Calculated properties

a-Si3N4 with 4.3 NH2/nm² and 4.3 NH/nm², surface N atom (bonded to 2 Si, and to Hf of the adsorbate; accepting an H bond from N; 1.5 Å below the adsorbate-free surface's top heavy atom) beside reacted HfBr4 (split into Br3Hf (on N) and Br (on Si)), coverage 0.86 per nm²
functional: r²SCAN ΔSCF on r²SCAN+rVV10 geometries
remark: its lab check passed, but had no case like this; one small patch, and a learned potential made the glass; the surface is metastable, as it has a lower form; other products may be lower
N 1s binding energy (referenced to the vacuum level of the adsorbate-free surface, calibrated to one measured line): 400.84 eV
N 1s binding energy shift relative to the substrate peak: -0.18 eV
initial-state N 1s chemical shift referenced to the substrate signal: 0.23 eV
ΔBE_final(N 1s) vs. substrate peak: -0.41 eV